Calculated properties

r2SCAN gives an In atom (bonded to 6 O; 3.48 Å from the defect) at interstitial H (charge +1; as a hydroxyl; nearest metals In at 2.4 Å, Zn at 2.5 Å, Zn at 2.6 Å, In at 2.6 Å and Ga at 2.7 Å) in amorphous InGaZnO4 (remark: not checked against measurements; a learned potential made the glass; without the cell's charged background, about 0.2 eV higher per unit of positive charge; with the core hole its sign may differ) an In 1s binding energy shift without final-state effects, relative to the In average in the defect-free film of 0.15 eV and a defect-induced initial-state shift in the In 1s binding energy of the same atom of 0.05 eV.